Compound; Space group; System; Functional; Largest displacement of a host atom [angstrom]
ZrSSe; P63mc; neutral Se_i defect, periodic cell with 24 atoms; PBE+D3(BJ); 1.198
SnGeS4; P3m1; neutral Ge interstitial, 24-atom cell; r2SCAN+D3(BJ); 0.361
Ti3CN2; P-3m1; neutral N_i defect, periodic cell with 24 atoms; DFT (PBE); 0.166
Hg6SeTe5; P3m1; neutral Se_i defect, periodic cell with 36 atoms; DFT (PBEsol); 1.012
Cu3In2AlO6; C2/m; neutral V_O defect (next to 1 Al and 1 Cu), periodic cell with 36 atoms; DFT (PBE); 0.365
Mg2GeO4; P-3m1; neutral Li interstitial, 28-atom cell; DFT (PBE); 0.236
zirconium mononitride; P63/mmc; neutral H_i defect, periodic cell with 36 atoms; r2SCAN meta-GGA; 0.050
Ti5Te4; I4/m; neutral N_i defect, periodic cell with 27 atoms; DFT (PBEsol); 0.207
Ca6MnN5; P63/mcm; neutral N_i defect, periodic cell with 24 atoms; DFT (PBEsol); 0.337
α-lead monoxide; -; neutral Li_i defect, periodic cell with 32 atoms; rev-vdW-DF2; 0.245
FeSi-type ruthenium monosilicide; -; neutral H_i defect, periodic cell with 32 atoms; DFT (PBEsol); 0.101
WSiC2; P63mc; neutral W_i defect, periodic cell with 32 atoms; DFT (PBE); 1.605
zinc silicon nitride; R3m; neutral Li_i defect, periodic cell with 28 atoms; DFT (PBE); 2.015
InGa3N4; P63mc; neutral Ga interstitial, 48-atom cell; r2SCAN meta-GGA; 1.201
MgZn3O4; Pm-3m; neutral Li interstitial, 32-atom cell; r2SCAN meta-GGA; 0.319
LiMnAs; P4/nmm; neutral C_i defect, periodic cell with 24 atoms; DFT (PBEsol); 0.310
ordered Sn0.5Si0.5O2; Pc; neutral V_O defect (site 2 of 4), periodic cell with 24 atoms; r2SCAN meta-GGA; 0.595
GeSi3O8; Cmmm; neutral O interstitial, 24-atom cell; r2SCAN meta-GGA; 0.682
Ba2CuO2Cl; R-3m; neutral O_i defect, periodic cell with 24 atoms; DFT (PBEsol); 0.231
In5AlP4As2; P3m1; neutral In_i defect, periodic cell with 36 atoms; r2SCAN meta-GGA; 0.315
Ga2InN3; P3m1; neutral N_i defect, periodic cell with 24 atoms; DFT (PBEsol); 0.827
MnFeV2O7; C2; neutral Vac_O defect (site 4 of 4), periodic cell with 33 atoms; DFT (PBE); 0.616
HfZr2TiSi4; Pm; neutral Si_i defect, periodic cell with 32 atoms; r2SCAN meta-GGA; 0.431
ZnZrI6; R3; neutral I_i defect, periodic cell with 32 atoms; PBE+D3(BJ); 1.293
ordered Sn0.5Ge0.5O; P4/nmm; neutral O_i defect, periodic cell with 32 atoms; rev-vdW-DF2; 0.311
GaAl2BAs4; Pm; neutral V_As defect (site 2 of 4), periodic cell with 32 atoms; r2SCAN meta-GGA; 0.412
CaCu5-type LaCu5; -; neutral Cu_i defect, periodic cell with 36 atoms; r2SCAN meta-GGA; 0.921
ordered In0.5Al0.5N; P3m1; neutral Al_i defect, periodic cell with 36 atoms; DFT (PBEsol); 0.932
InAlNSb; R3m; neutral V_N defect, periodic cell with 28 atoms; DFT-LDA; 1.025
diamond-cubic Ge; Fd-3m; neutral F interstitial, 32-atom cell; DFT (PBEsol); 0.038
tungsten; -; neutral C_i defect, periodic cell with 32 atoms; DFT (PBE); 0.354
Ba2IrO4; I4/mmm; neutral Ba interstitial, 35-atom cell; r2SCAN meta-GGA; 0.626